First-principles data

Within WC, TaNb3Se3S3 (No. 6) (remark: doubtful: it includes the strain energy of another functional's geometry) is found to have an energy of mixing from Nb4Se3S3 and Ta4Se3S3 in the Pm structure of -3.819 meV/atom.